DFT results

## trigonal K₂InScS₄ (space group P3̄m1)
GGA-PBEsol results
bulk modulus: 50 GPa

## cubic FeGa₂ (space group Fm3̄m)
GGA-PBEsol results
remark: not the ground state; doubtful
bulk modulus: 129 GPa

## cubic LiTiPtIn (space group F4̄3m)
GGA-PBEsol results
bulk modulus: 136 GPa

## Sc3NbN4 (space group Cmmm)
GGA-PBEsol results
bulk modulus: 245 GPa